Simulation summary

RPBE on rescaled rev-vdW-DF2 geometries gives inward diffusion of Cl at the Si-terminated IrSi(011) surface (axes b < a < c, 1.3 Cl atoms/nm², from its most stable site up to 2.15 Å deep to that 2.15 to 4.3 Å deep) (remark: not checked against measurements; a host atom moved far off its site; metastable, as a structure with a displaced host atom lies over 1 eV lower; a whole plane shifted sideways, so it may depend on the slab's size; a lower minimum on the outer side makes the barrier from there higher; the saddle leads to a state with a displaced host atom; not the effective barrier, as the route passes a lower minimum that would trap the atom) a transition-state energy relative to the initial state, excluding zero-point energy of 0.62 eV.
rev-vdW-DF2 gives Cl out-diffusion at the Si/Ti-terminated C54-TiSi2(131) surface (axes a < b < c, 1.4 Cl atoms/nm², from its most stable site 2.15 to 4.3 Å deep to that on the surface) (remark: not checked against measurements; a host atom moved far off its site; metastable, as a structure with a displaced host atom lies over 1 eV lower; the saddle leads to a state with a displaced host atom; not the effective barrier, as the route passes a lower minimum that would trap the atom) a transition-state energy relative to the initial state, excluding zero-point energy of 0.05 eV.
r2SCAN+rVV10 on rescaled rev-vdW-DF2 geometries gives outward diffusion of H at the Ru(10-11) surface (the most weakly bound atom of an adsorbed layer of 15.1 H atoms/nm² (10 per cell), with the others left on the surface, from its most stable site 2.15 to 4.3 Å deep to that up to 2.15 Å deep) (remark: not checked against measurements; not the effective barrier, as the route passes a lower minimum that would trap the atom) a transition-state energy relative to the initial state, excluding zero-point energy of 0.60 eV.
rev-vdW-DF2 gives inward migration of O at the TaSi2(10-12) surface with Si termination (most weakly bound atom of a 4.9 atoms/nm² O adlayer (5 per cell), the rest remaining adsorbed, from its most stable subsurface site within 2.15 Å of the surface to its most stable site at a depth of 2.15–4.3 Å) (remark: not checked against measurements; not the effective barrier, as the route passes a lower minimum that would trap the atom) a transition-state energy relative to the initial state, excluding zero-point energy of 2.22 eV.
BEEF-vdW on rescaled rev-vdW-DF2 geometries predicts that P diffusion from a deeper to a shallower site at Al/Sc-terminated Al3Sc(111) (P areal density 1.1 nm⁻², from the energetically preferred site 2.15–4.3 Å below the surface to that in the top 2.15 Å) (remark: not checked against measurements; a host atom moved far off its site; metastable, as a structure with a displaced host atom lies over 1 eV lower; the saddle leads to a state with a displaced host atom; not the effective barrier, as the route passes a lower minimum that would trap the atom) has a transition-state energy relative to the initial state, excluding zero-point energy of 0.30 eV.
RPBE on rescaled rev-vdW-DF2 geometries gives H diffusion away from the bulk at the Al-terminated RuAl(100) surface (weakest-bound H_ads of 7 per cell (9.8 atoms nm⁻²), starting 2.15–4.3 Å below the surface and ending in the first 2.15 Å below it, both at minimum-energy sites, coadsorbates staying on the surface) (remark: not checked against measurements; not the effective barrier, as the route passes a lower minimum that would trap the atom) a transition-state energy relative to the initial state, excluding zero-point energy of 0.28 eV.
BEEF-vdW on rescaled rev-vdW-DF2 geometries gives N diffusion from a deeper to a shallower site at Ni/Si-terminated NiSi(010) (axis setting b < a < c, 1.7 N atoms nm⁻², from the most stable site in the 2.15–4.3 Å depth window to that in the 0–2.15 Å window) (remark: not checked against measurements; run without spin, though it may be magnetic; the saddle leads to a state with a displaced host atom; not the effective barrier, as the route passes a lower minimum that would trap the atom) a transition-state energy relative to the initial state, excluding zero-point energy of 0.30 eV.
RPBE on rescaled rev-vdW-DF2 geometries gives out-diffusion of F at the tetragonal MoSi2(110) surface terminated by both Mo and Si (the most weakly bound atom of an adsorbed layer of 5.6 F atoms/nm² (3 per cell), with the others left on the surface, from its most stable site 2.15 to 4.3 Å deep to that on the surface) (remark: not checked against measurements; run without spin, though it may be magnetic; metastable, as a structure with a displaced host atom lies over 1 eV lower; a lower route may have been missed; the saddle leads to a state with a displaced host atom; not the effective barrier, as the route passes a lower minimum that would trap the atom) a transition-state energy relative to the initial state, excluding zero-point energy of 0.06 eV.